[r2SCAN] IrSc3Y3Ge2 (Amm2): bulk modulus = 85 GPa
[r2SCAN] PdAg4Au (C2/m): states at the Fermi level = 0.25 per eV per atom
[HSE06] Rb5AgBi2 (R-3m): calculated least direct gap = 0.98 eV, calculated band gap with spin-orbit coupling = 0.35 eV, calculated least direct gap with spin-orbit coupling = 0.55 eV
[r2SCAN] Ga2Rh4FeY (P4/mmm): field gradient Vzz (Y) = 1.88 ×10²¹ V/m², field gradient's asymmetry (Y) = 0.00, field gradient Vzz (Fe) = 0.08 ×10²¹ V/m², field gradient's asymmetry (Fe) = 0.00, field gradient Vzz (Rh) = -2.53 ×10²¹ V/m², field gradient's asymmetry (Rh) = 0.69
[r²SCAN+rVV10] C16H10I2O2 (C2/c): electrons per atom (filled shells, I 5p) = 4.8, band centre from the valence band top (filled shells, I 5p) = -1.50 eV
[r2SCAN] Mg3RuAg2In3 (P-62m) (remark: metallic, and in good metals electrons carry most of the heat): bulk over shear modulus = 2.49, longitudinal sound speed = 4.14 km/s, transverse sound speed = 2.12 km/s, mean sound speed = 2.37 km/s, Debye temperature = 262 K, minimum lattice thermal conductivity = 0.64 W/(m K)
[r²SCAN+rVV10] C24H20N2O6 (P-1): elastic constant (C44) = 7.3 GPa, elastic constant (C55) = 13.5 GPa, elastic constant (C66) = 7.2 GPa, elastic constant (C14) = 2.9 GPa, elastic constant (C15) = -8.6 GPa, elastic constant (C16) = -3.4 GPa
[r2SCAN] LiP2 (P21/c): energy above hull = 0.0 meV/atom, cohesive energy = 3.26 eV/atom, density = 2.05 g/cm³
[r2SCAN] GaCuBaGe2 (I-4m2): mean interband ε2 from 800 to 2500 nm = 31
[r2SCAN] Hf3Al2 (P42/mnm): mean Bader charge (Hf) = 0.76 e, mean Bader charge (Al) = -1.14 e
[r2SCAN] TiPaRbO5 (C2/c): electrons per atom (filled shells, Ti 3d) = 2.0, band centre from the valence band top (filled shells, Ti 3d) = -2.32 eV, electrons per atom (filled shells, O 2p) = 4.8, band centre from the valence band top (filled shells, O 2p) = -1.74 eV
[r2SCAN] CrCu2SiS4 (I-42m): band centre from the valence band top (filled shells, S 3p) = -4.59 eV
[r2SCAN] Cu2MgSiSe2S2 (Fmm2): electrons per atom (filled shells, Cu 3d) = 9.8, band centre from the valence band top (filled shells, Cu 3d) = -1.70 eV, electrons per atom (filled shells, Si 3p) = 2.2, electrons per atom (filled shells, Se 4p) = 4.9, band centre from the valence band top (filled shells, Se 4p) = -3.58 eV, electrons per atom (filled shells, S 3p) = 4.9
[r2SCAN] ScRhAu2 (I-4m2): field gradient Vzz (Sc) = -1.57 ×10²¹ V/m², field gradient's asymmetry (Sc) = 0.00, quadrupole coupling size (Sc) = 8.34 MHz, highest NQR line (Sc) = 1.79 MHz, field gradient Vzz (Rh) = 6.75 ×10²¹ V/m², field gradient's asymmetry (Rh) = 0.00
[r2SCAN] AgSe (C2/c): mean Bader basin volume (Ag) = 19.8 Å³, mean Bader basin volume (Se) = 25.3 Å³
[r2SCAN] La6Ga2Bi (Immm): volume = 32.6 Å³/atom
[r²SCAN+rVV10] Sn5Se4 (P2_1/c): nearest neighbours (Sn–Se) = 2.65 Å
[r²SCAN+rVV10] C24H32Cl4N8O2Pt (P-1): volume = 10.5 Å³/atom
[r²SCAN+rVV10] DyPoBr (Pmmn): mean electron effective mass = 0.75 m_e
[r2SCAN] Ba2RhAu3In4 (P-4m2): absorption of a small sphere in water (400 to 700 nm) = 27 μm²/μm³, absorption of a small sphere in water (700 to 1350 nm) = 5.6 μm²/μm³
[r2SCAN] FeCo (P-3m1): states at the Fermi level per eV per atom of its element (Fe 3d) = 0.31, states at the Fermi level per eV per atom of its element (Co 3d) = 0.35
[r²SCAN+U] CeTlCs2F6 (Fm-3m): net magnetic moment = 0.10 μB/atom
[r2SCAN] Au3Ca4Ge (Pmm2): electrons per atom (filled shells, Au 5d) = 9.8, band centre from the Fermi level (filled shells, Au 5d) = -4.73 eV, electrons per atom (filled shells, Ge 4s) = 1.8, band centre from the Fermi level (filled shells, Ge 4s) = -8.09 eV, electrons per atom (filled shells, Ge 4p) = 3.9, band centre from the Fermi level (filled shells, Ge 4p) = -1.73 eV
[r²SCAN shifted to the HSE06 gap] SrBa3Si2O8 (P-3m1): onset of direct absorption at 1 per μm = 6.20 eV, calculated onset above band gap = 0.03 eV, onset of direct absorption at 10 per μm = 6.71 eV, direct absorption at 589 nm = 0.00 per μm, efficiency of an ideal solar cell 0.5 μm thick by direct absorption = 0.0 %